DFT results

When InNi2Sb (P-6m2) is calculated with DFT (r2SCAN), the shear modulus μ is 52 GPa and the Young modulus is 137 GPa.
When Ti4Ge4BiSb3 (P4/nmm) is calculated with DFT (r2SCAN), the shear modulus μ is 82 GPa and the Young modulus is 194 GPa.
We ran r2SCAN+rVV10 on CdNaKTe2 (P3m1) and found that its shear modulus μ is 12 GPa and its Young modulus is 31 GPa.
We ran DFT (r2SCAN) on Sn2ZrMg2Se8 (P2_12_12_1) and found that its shear modulus μ is 20 GPa and its Young modulus is 51 GPa.